DFT results

At the ωB97M(2) with measured sublimation enthalpies level, the reaction CoH(PF3)4(g) + 1/2 H2O2(g) → Co(s) + 4 PF3(g) + H2O(g) (remark: the same calculation in ωB97M-V missed its lab check) shows a reaction enthalpy at 298 K of 2.26 eV.

According to harmonic transition-state theory on r2SCAN+rVV10//rev-vdW-DF2, ScCl3_ad → ScCl2_ad + Cl_ad on the (010) facet of ScSi terminated by both Sc and Si (axis lengths c < a < b) (remark: the same calculation in rev-vdW-DF2 missed its lab check on barriers) has a log10 of the forward rate constant in s⁻¹ (200 °C) of 4.8, a log10 of the forward rate constant in s⁻¹ (300 °C) of 6.2, a log10 of the forward rate constant in s⁻¹ (400 °C) of 7.2, a log10 of the backward rate constant in s⁻¹ (300 °C, per site at unit coverages) of 10.5 and a log10 of the reaction probability per collision from the gas (300 °C) of 0.0.

At the DD-r2SCAN level, a Zn substitutional on Ti (ZnTi) in anatase TiO2 (net spin 1 μB at charge +1 and 0 μB at charge 0) (remark: the same atoms are lower as another defect; such barriers missed their lab check, and real ones can be far lower) shows a classical capture barrier from the configuration-coordinate curves (electron capture at charge +1) of 0.35 eV.

At the r2SCAN+rVV10 level, the etch step COF2(g) → COF (on 1 P) + F (on 1 Ga) (COF2 breaking its C-F bond) on pristine GaP(110) surface (1.25 nm² cell) (remark: the saddle covers only a later part of the step) shows a F-C distance at the transition state (a bond that the reaction breaks) of 1.62 Å and a lower bound on the transition state's imaginary frequency of 183 cm-1.